Computed values

Within DFT-r2SCAN, trigonal GaAl$_{2}$N$_{3}$ (P3m1) (+2% isotropic strain within the (0001) plane) is found to have an a-axis lattice constant of 3.183 angstrom, a c-axis lattice parameter of 7.591 angstrom, a crystal density of 4.131 g/cm^3, a nearest-neighbor distance averaged over all atoms of 1.908 angstrom, a shortest Ga nearest-neighbour distance of 1.955 angstrom and a distance from Ga to its farthest first-shell neighbor of 1.965 angstrom.

In3Al3GaSbAs6 (Cm) was studied in DFT-r2SCAN, where its directionally averaged hole effective mass (harmonic mean) equals 0.315 m_0, its highest Gamma-point phonon wavenumber of the calculated cell equals 349.0 1/cm and its alloy formation enthalpy from the Cm parent compounds In$_{3}$Ga$_{4}$SbAs$_{6}$ and In$_{3}$Al$_{4}$SbAs$_{6}$ equals -3.061 meV per atom.